{"compound": "lutetium hafnium zirconium nitride LuHf2ZrN5", "space_group": "No. 8", "method": "DFT (r2SCAN)", "electronic dielectric permittivity ε_el (r2SCAN meta-GGA)": 7.42}